Calculated properties

With DFT (r2SCAN), we obtain for the (110) surface plane of Ru₅GeSi₄ (P4/mmm) (6.2 Å film) a work function of 4.85 eV. Calculations on the (11-20) surface plane of SrPdGa₂ (R-3m) (4.3 Å film) with DFT (r2SCAN) yield a work function of 3.48 eV. With DFT (PBEsol), we obtain for the (110) surface plane of V₃Ru₂ (P4/mmm) (8.4 Å film) a work function of 4.77 eV. Calculations on Cl substituting for Se (next to 3 Ta) in a sheet of TaMoSe4 (1 in 24) with DFT (LDA) yield a work function of 5.39 eV. With DFT (PBEsol), we obtain for the (100) surface plane of SrAg₂Te₂ (I4/mmm) (6.3 Å film) a work function of 3.78 eV. With DFT (r2SCAN), we obtain for the (100) surface plane of Ca₂CuFeO₃Se (P4/nmm) (5.7 Å film) a work function of 3.42 eV. With DFT (r2SCAN), we obtain for the (110) surface of Ni2AgCuIn8 (P422) (13.9 Å film) a work function of 4.52 eV. Calculations on a film with its surfaces parallel to the (10-10) planes of Mg₃Y₃Ir₂Au (about 13 Å thick (on the ordered crystal's own axes), with Sc for the outermost Y) with HSE12s yield a work function of 3.22 eV. With WC, we obtain for the (010) surface plane of Au₃Cu₂In (Cmmm) (12.9 Å film) a work function of 4.59 eV. With MS0, we obtain for a (11-20) film of Zr2Zn2GaAl (about 8 Å thick, with Mg for the outermost Al) a work function of 4.27 eV. With r²SCAN+SOC, we obtain for the (010) surface plane of Mg₃Au₂Zn₄ (C2/m) (8.5 Å film) a work function of 4.14 eV. With WC, we obtain for the (110) surface plane of Heusler HfNi₂Al (Fm-3m) (4.3 Å film) a work function of 3.64 eV. With DFT (PBEsol), we obtain for the (110) surface plane of NbRh (Pmma) (3.7 Å film) a work function of 4.08 eV. Calculations on the (110) surface plane of Ta₃Nb₄ (I4/mmm) (7.0 Å film) with DFT (r2SCAN) yield a work function of 4.75 eV. Calculations on the (10-10) surface plane of Sc₃RhAl₃Sn₂ (P-62m) (18.0 Å film) with r²SCAN+D3(BJ)+SOC yield a work function of 3.79 eV. Calculations on a film with its surfaces parallel to the (010) planes of CaAuZn₂ (about 10 Å thick (on the ordered crystal's own axes), with Li for the outermost Ca) with DFT (r2SCAN) yield a work function of 3.70 eV. With DFT (r2SCAN), we obtain for the (110) surface plane of NbReS₂Te₂ (Imm2) (15.3 Å film) a work function of 4.80 eV. With HSEsol, we obtain for the (100) surface plane of MgCu₅ (C2/m) (11.6 Å film) a work function of 4.25 eV. With DFT (PBEsol), we obtain for the (11-20) surface plane of Mo₃Co₂NiSi₃ (P3m1) (7.6 Å film) a work function of 4.56 eV. Calculations on a film with its surfaces parallel to the (001) planes of Mg₂Pd₂Ga₃ (about 12 Å thick (on the ordered crystal's own axes), with In for the outermost Ga) with DFT (LDA) yield a work function of 4.01 eV. Calculations on the (110) surface plane of Sc₃RuPt₂ (P4/mmm) (4.6 Å film) with optPBE-vdW yield a work function of 3.92 eV. Calculations on the (100) surface of Hf2RuSi2 (P4/mbm) (9.4 Å film) with r²SCAN+SOC yield a work function of 4.16 eV. Calculations on the (101) surface plane of Ti₅RhSb₂ (I4/mcm) (11.5 Å film) with DFT (PBEsol) yield a work function of 3.90 eV. Calculations on S on the Se site (site 1 of 8) in a sheet of Hf₃Ti₂Se₈Te₂ (1 in 16) with DFT (PBEsol) (remark: doubtful) yield a work function of 5.13 eV.